Calculated properties

orthorhombic SnAg₂SSe₂ (Cmc2₁) by r2SCAN (remark: without LO-TO splitting) => maximum zone-center phonon frequency (no LO-TO splitting) 296 cm⁻¹